Within PET-MAD-S 1.6 (machine-learned potential), ordered Cd0.25Hg0.25Zn0.5Se (Pm) is found to have a Debye temperature from elastic constants of 203.3 K.
Ba2SrCaS4 (P2/m) was studied in PET-MAD-S 1.6 (machine-learned potential), where its Debye temperature from elastic constants equals 311.6 K.
Zr2B (C2/m) was studied in HSE06 hybrid DFT, where its Debye temperature from elastic constants equals 471.6 K.
Within DFT (PBEsol), Ba2N2F (C2/c) is found to have a Debye temperature from elastic constants of 239.2 K.
ordered AlSi0.5Ge0.5O3 (P31m) was studied in HSE06 hybrid DFT, where its Debye temperature from elastic constants equals 714.9 K.
Within DFT (PBEsol), NiLa2N2 (Fmmm) is found to have a Debye temperature from elastic constants of 361.4 K.
SnAgPd4 (C2/m) was studied in DFT (PBEsol), where its Debye temperature from elastic constants equals 268.2 K.
ordered Hf0.25Ti0.75ZrO (P3m1) was studied in MACE-MPA-0 (machine-learned potential), where its Debye temperature from elastic constants equals 447.3 K.
Within HSE06 hybrid DFT, Pd5Au3 (Cmmm) is found to have a Debye temperature from elastic constants of 224.7 K.
Sr3AsSb (Pmmn) was studied in DFT (PBEsol), where its Debye temperature from elastic constants equals 220.0 K.
KFr3Br2Cl2 (Cmmm) was studied in HSE06 hybrid DFT, where its Debye temperature from elastic constants equals 108.7 K.
ZrGe3O8 (P2) was studied in r2SCAN meta-GGA, where its Debye temperature from elastic constants equals 583.5 K.
OsRu2Zn3F18 (P3) was studied in SevenNet-0 (machine-learned potential), where its Debye temperature from elastic constants equals 237.8 K.
Within DFT (PBEsol), Pb3ZnSTe3 (Amm2) is found to have a Debye temperature from elastic constants of 159.9 K.
In3YLa2Se6 (C2/m) was studied in DFT (PBEsol), where its Debye temperature from elastic constants equals 208.8 K and its mh* (harmonic average over directions) equals 0.249 m₀.
Within DFT (PBEsol), ZrSc5N6 (C2/m) is found to have a Debye temperature from elastic constants of 866.5 K.
LaZnGa3 (P21/m) was studied in DFT (PBEsol), where its Debye temperature from elastic constants equals 311.4 K.
Within DFT (PBEsol), CoTeO3 (Pnma) (remark: not the ground state) is found to have a Debye temperature from elastic constants of 412.6 K.
CaPtAuAl2 (Fmm2) was studied in r2SCAN meta-GGA, where its Debye temperature from elastic constants equals 226.5 K.
Within DFT-LDA, Cs2NiH4 (I4/mmm) is found to have a Debye temperature from elastic constants of 131.9 K.
In3Au4Sb (Cm) was studied in PET-OMat-S (machine-learned potential), where its Debye temperature from elastic constants equals 143.7 K.
Within DFT (PBEsol), ZnCo2Y2 (Immm) is found to have a Debye temperature from elastic constants of 307.4 K.
Within r2SCAN meta-GGA, PbSnCd2PAs3 (P1) is found to have a Debye temperature from elastic constants of 221.7 K.
CuZrHfSi4 (Cmcm) was studied in DFT (PBEsol), where its Debye temperature from elastic constants equals 512.8 K.